First-principles data

Q: What does HISS give for an O vacancy with added S near the interface of amorphous La2O3 on amorphous SiO2 (1.8 Å into the amorphous La2O3 from interface 1) (remark: one site in one model; the defect moves or rebonds away from this site; includes a wider rearrangement of the stack; an unsure charge correction; its depth differs with its charge; the same calculation in HSE06 missed its lab check)?
A: The defect level (+2/0) above EV of a-La2O3 is 2.89 eV.

Task: estimate the HISS result for an O vacancy near the interface of amorphous La2O3 on amorphous HfO2 (1.5 Å into the amorphous La2O3 from interface 2, at a site bonded to 1 Hf + 2 La) (remark: one site in one model; the glass itself may hold the carrier; the same calculation in HSE06 missed its lab check).
Answer: defect level (+1/0) above EV of a-La2O3 4.47 eV